First-principles data

compound; system; functional; result
α-cristobalite SiO2(101) with 4.9 single silanols per nm²; reaction O-H* + TaCl5 → O-TaCl4* + HCl (first ligand exchange), 1.63 nm² cell; r²SCAN+rVV10; "difference in zero-point energy between the transition state and the adsorbed state -0.03 eV; ZPE correction to the transition state energy, referenced to the separated reactants 0.01 eV; ZPE(adsorbed state before reaction) − ZPE(separated reactants) 0.03 eV; zero-point energy correction to the reaction energy from the separated reactants to the separated products -0.13 eV"
H-terminated Si(100)-(2×1) with one H per dimer atom; reaction Si-H* + Zr(NMe2)4 → Si-Zr(NMe2)3* + HNMe2 (ligand exchange on a hydrogen-ended surface), periodic surface cell, 1.18 nm²; r²SCAN+rVV10; "difference in zero-point energy between the transition state and the adsorbed state -0.03 eV; ZPE correction to the transition state energy, referenced to the separated reactants -0.02 eV; ZPE(adsorbed state before reaction) − ZPE(separated reactants) 0.01 eV; zero-point energy correction to the reaction energy from the separated reactants to the separated products 0.11 eV"
otherwise H-covered Si(001)-2×1; "reaction GeH3* + H* → GeH2* + H2(g) (elimination from an adsorbed fragment; the group's H leaves with the other site's H) at neighbouring atoms of two dimers in one row (Ge-GeH3 and Ge-H), 2.36 nm² cell"; r²SCAN+rVV10; "ZPE contribution to the activation energy -0.12 eV; ZPE(separated products) − ZPE(initial state) -0.14 eV"